{"compound": "2H-aluminum nitride", "system": "B–Be complex (B_Al–Be_Al), charge 0, spin 1/2, about C1 symmetry, nucleus: Al with 4 N at 1.88 to 1.93 Å, 4.3 Å from the atom with the most spin", "method": "PBEsol on HSE06 geometries", "quadrupole coupling eQVzz/h of ²⁷Al [MHz]": 2.45, "net spin on the atom (in its Voronoi cell) [electrons]": 0.013}
{"compound": "α-Al2O3", "space_group": "R-3c", "system": "C on O's site next to Mg on Al's site, charge -1, spin 1, about C1 symmetry, nucleus: Al with 5 O at 1.85 to 2.00 Å and 1 C at 1.93 Å, 1.93 Å from the atom with the most spin", "method": "HSE", "quadrupole coupling eQVzz/h of ²⁷Al [MHz]": -10.1, "field-gradient asymmetry η": 0.21, "net spin on the atom (in its Voronoi cell) [electrons]": 0.051, "net s spin on the atom (in its PAW sphere) [electrons]": 0.006, "net p spin on the atom (in its PAW sphere) [electrons]": 0.015, "net d spin on the atom (in its PAW sphere) [electrons]": 0.013}